reaction SiOH* → OH* + Si* on Mo/Si-terminated tetragonal MoSi2(110) by harmonic transition-state theory on RPBE//rev-vdW-DF2 (remark: the barrier may be too low, as DFT didn't follow the whole path) → log10(k$_{f}$/s⁻¹) at 200 °C 2.8, log10(k$_{f}$/s⁻¹) at 300 °C 4.5, log10(k$_{f}$/s⁻¹) at 400 °C 5.7, log10 of the backward rate constant in site⁻¹ s⁻¹ at 300 °C and unit coverages 7.4
beta-Ga$_{2}$O$_{3}$ (C2/m) containing 3.2×10²¹ sulfur atoms per cubic centimeter in place of 5.56% of its oxygen atoms, periodic array of neutral dopants, site beside 3 Ga (1 of them tetrahedral), at the undoped r2SCAN lattice, no spin-orbit coupling by HSE06 on r²SCAN geometries (remark: not checked against measurements; the valence band edge is ill-defined) → calculated mean energy of the lowest impurity band in the gap (above the valence band edge) 0.48 eV, calculated bottom of the lowest impurity band in the gap (above the valence band edge) 0.23 eV, calculated top of the lowest impurity band in the gap (above the valence band edge) 0.66 eV, filling of the lowest impurity band in the gap 100 %, share on S of the lowest impurity band in the gap 34 %, share on S's neighbors of the lowest impurity band in the gap 11 %
(111) surface of iridium with 25% of its fcc hollows occupied by oxygen in a 2×2 superstructure, surface Ir atom (bonded to 9 Ir, and to O of the adsorbate; 1.2 Å below the adsorbate-free surface's top heavy atom; one of 2 alike) beside reacted O3 (split into O2 (on Ir) and O (on Ir)), coverage 0.98 per nm² by r²SCAN on r²SCAN+rVV10 geometries (remark: other products may be lower) → ground-state Bader charge of Ir 0.21 e, Bader charge on core-ionised Ir, counting the hole's positive charge 0.04 e, range of initial-state Ir 4f7/2 core-level shifts among like atoms (max − min) 0.11 eV
amorphous form of In$_{2}$O$_{3}$, O atom (bonded to 4 In; 3.50 Å from the defect) at interstitial H (charge +1; as a hydroxyl; nearest metals In at 2.7 Å, In at 2.7 Å, In at 2.7 Å, In at 2.8 Å and In at 2.9 Å) by LAK on r²SCAN geometries (remark: such values missed their lab check; a learned potential made the glass) → ¹⁷O quadrupolar coupling constant C_Q 3.50 MHz
short-circuited W(110)/Pca2_1-Hf$_{0.5}$Zr$_{0.5}$O$_{2}$(001)/W(110) heterostructure, 8 cation planes thick, ordered alloy, bcc W strained to fit the film, abrupt single-domain model, polarization counted from cubic fluorite, with 1/2 O removed for each outermost cation at its top interface, polarized toward the top interface by TASK on r²SCAN+rVV10 geometries (remark: not checked against measurements) → electric field across the film thickness (negative when opposing the polarisation) -3.0 MV/cm
4H-carborundum in No. 186, Ni$_{i}$ defect, 4H polytype, charge +2, spin 1, about C3v symmetry, nucleus: Ni with 6 C at 2.08 to 2.26 Å and 6 Si at 2.15 to 2.56 Å, part of the defect and with the most spin by r²SCAN on HSE06 geometries (remark: transition-metal guests' couplings missed their lab check; much of the isotropic part may be the PAW potential's error; the orbital term is left out, and may be large) → isotropic ⁶¹Ni hyperfine interaction 52.8 MHz
SiH3(NEt2) adsorbed on α-quartz SiO2(0001) with 9.7 geminal silanols per nm², coverage 0.70 per nm², intact by HSE06-D3//r²SCAN+rVV10 (remark: the same calculation in r2SCAN+rVV10 missed its lab check) → adsorption energy, negative when adsorption is favourable -0.68 eV
cubic CoV$_{3}$ in No. 223, r2SCAN structure by DFT (PBEsol) → ρ₀λ figure of merit in the constant-mean-free-path approximation 13.0 ×10⁻¹⁶ Ω m²
orthorhombic NiSrGe$_{2}$ in No. 63, r2SCAN structure, axes c < a < b by DFT (PBEsol) → ballistic conductance per unit area across the (111) plane 0.626 ×10¹⁵ S/m²
monoclinic InGaZnO$_{4}$ (indium gallium zinc oxide) in No. 10, W$_{In}$–O$_{i}$, with its cations ordered, in its lowest form at each charge by HSE06 hybrid DFT (remark: not checked against measurements) → lowest principal value of the defect elastic dipole, q = +1, Fermi energy at the valence-band maximum (expansion positive) -0.3 eV, intermediate principal value of the elastic dipole tensor (positive = expansive) for charge state +1, Fermi level at the VBM 9.0 eV, highest elastic dipole principal value for the defect with charge +1, Fermi level at the top of the valence band (expansion positive) 17.8 eV
CuAl2 in I4/mcm, free-standing 0.75 nm thick (101) film, 12 atomic layers, both faces Al-terminated and cut 0.34 Å above the next Cu layer by r2SCAN meta-GGA (remark: this method missed its lab check on elements' work functions) → work function Φ 4.59 eV
amorphous HfO$_{2}$ bearing 6.7 OH groups per square nanometer, C atom (bonded to 2 H, C and I) of intact adsorbed EtI, coverage 0.84 per nm² by r²SCAN ΔSCF on r²SCAN+rVV10 geometries (remark: its lab check passed, but had no case like this; one small patch, and a learned potential made the glass) → C 1s XPS peak position on a binding-energy scale zeroed at the adsorbate-free surface's vacuum level and calibrated with one measured line 290.31 eV
one bromine atom incorporated on the iridium sublattice of IrSi at 0.6 Å below the silicon-terminated (011) face, axes b < a < c, Br relaxes off the site by rev-vdW-DF2 (remark: this method missed its lab check on pure metals; metastable, as the impurity lies lower away from the site; reference state: a whole plane shifted sideways, so it may depend on the slab's size; reference state: metastable, as a structure with a displaced host atom lies lower) → energy change on moving the impurity to this site from an equivalent site 3.5 Å below the surface -3.86 eV
half-Heusler BiNiMg in No. 216 by RPBE → lattice parameter a 6.345 angstrom; vs measured: a = 6.162 Å (MgAgAs type)
cubic GaSb (gallium(III) antimonide) in No. 216, coherent (111) twin boundary, a rotation twin, with 2×10²⁰ free electrons per cm³ by LDA on r²SCAN geometries (remark: not checked against measurements) → planar fault energy 22.8 mJ/m²
AlHBr$_{2}$(ads) → AlBr$_{2}$(ads) + H(ads) on Al-terminated γ-TiAl(110) by rev-vdW-DF2 (remark: this method missed its lab check) → transition-state energy relative to the adsorbed reactant 0.12 eV, transition-state energy relative to the gas-phase reactant -1.98 eV